First-principles data

An ultrathin sheet of Ga2SbAs (space group P4mm, #99) (1 layer) was studied in PBE+D3(BJ), where its formation energy equals 0.2 eV per atom.
A Bi-for-Nb substitution (Bi_Nb) in a sheet of NbWSe4 (25% Bi) was studied in r2SCAN+rVV10, where its density of states within about 0.4 eV of the Fermi level equals 0.285 states/eV per atom.
Within PET-MAD-S 1.6 (machine-learned potential), a neutral Ti-on-Al antisite in Ti2CuAl (space group Pmmm) (32-atom cell, from the pure elements) is found to have a formation energy of 1.4 eV.
MgZnSi2O6 (space group R3, #146) was studied in rigid-ion Morse (force field), where its elastic constant C44 equals 63.71 GPa, its Poisson's ratio (Hill average) equals 0.322, its longitudinal speed of sound in a polycrystal equals 8.249 km/s, its transverse speed of sound in a polycrystal equals 4.229 km/s and its elastic Debye temperature equals 674.0 K.
Within r2SCAN, In substituting for Sn (site 4 of 4) in Sn4GeSeTe4 (space group Cm) (1 in 12) is found to have a calculated gap between filled and empty levels of 0.000 eV.
Within PBE, a Sr-for-Y substitution (Sr_Y) in C14 Mg2Y (space group P63/mmc, #194) (25% Sr) is found to have a density of states within about 0.4 eV of the Fermi level of 0.988 states/eV per atom.
Within PW91, IrCoNi2Si4 (space group Pm, #6) is found to have a density of states within about 0.4 eV of the Fermi level of 0.370 states/eV per atom.
Within PET-OMat-S (machine-learned potential), C substituting for N in TaNbN2 (space group P-6) (1 in 18) is found to have a substitution energy of 1.7 eV.
Within Stillinger-Weber (force field), Cd2HgZn2S5 (space group R3m, #160) is found to have a shear modulus (Hill average) of 35.12 GPa, a Young's modulus (Hill average) of 91.61 GPa, an elastic constant C11 of 131.7 GPa, an elastic constant C12 of 53.86 GPa, an elastic constant C13 of 50.24 GPa and an elastic constant C33 of 130.4 GPa.
The (010) surface of Ga2AlAs3 (space group Imm2) (6.0 Å film) was studied in PET-OMAD-S (machine-learned potential), where its surface energy equals 0.7 J/m².
Within MACE-MPA-0 (machine-learned potential), Zr6FeTeS (space group P-6, #174) is found to have a formation energy of -0.6 eV per atom.
The (100) surface of CuInF4 (space group C2/m) (3.4 Å film) was studied in PBEsol, where its surface energy equals 0.8 J/m².
Within LDA, the (010) surface plane of W2GeSi3 (space group Amm2, #38) (9.1 Å film) (remark: doubtful: it includes the strain energy of another functional's geometry) is found to have a surface energy of 2.4 J/m².
The (110) surface plane of B2 IrAl (14.8 Å film) was studied in LDA, where its density of states within about 0.2 eV of the Fermi level equals 0.270 states/eV per atom.
A Nb-for-Mo substitution (Nb_Mo) in TaMoS4 (space group P-6m2, #187) (1 in 4) was studied in optB88-vdW (remark: doubtful: it includes the strain energy of another functional's geometry), where its substitution energy equals -0.6 eV.
A Zr-for-Ti substitution (Zr_Ti) in H-phase Ti2AlC (1 in 16) was studied in PET-OMat-S (machine-learned potential), where its substitution energy equals 0.4 eV.
Within PBEsol, Si2CGe (space group P63mc) is found to have a density of states within about 0.4 eV of the Fermi level of 0.212 states/eV per atom.
The (100) surface of In2TeS (space group Pmn21) (4.2 Å film) was studied in RPBE, where its ionization energy equals 5.2 eV.
Within LAK, ZrSn2PtSe8 (space group P2/m, #10) (remark: doubtful) is found to have an electron effective mass of 0.50 electron masses.
Within PBEsol, BiSbSTe2 (space group Cm, #8) (remark: doubtful: the gap is so narrow that the bands may be inverted) is found to have a hole mass (harmonic mean over directions) of 0.208 m_e.
The (010) surface plane of GeHfO4 (space group P21/m, #11) (7.8 Å film) was studied in PBEsol, where its ionization energy equals 7.4 eV.
Within PBE, the (110) surface plane of sodium iron trifluoride (space group Cmcm, #63) (9.0 Å film) is found to have a magnetic moment of 0.8 μB per atom.
Within MACE-MPA-0 (machine-learned potential), the (110) surface plane of CrTiHfN3 (space group I4mm, #107) (6.5 Å film) is found to have a surface energy of 1.2 J/m².
An ultrathin sheet of HfSnSe4 was studied in PBEsol, where its lattice constant a equals 3.763 Å, its mean distance to the nearest neighbour equals 2.674 Å, its height between the outermost atoms equals 3.167 Å, its mean distance from Sn to its 6 nearest neighbours equals 2.716 Å and its mean distance from Hf to its 6 nearest neighbours equals 2.669 Å.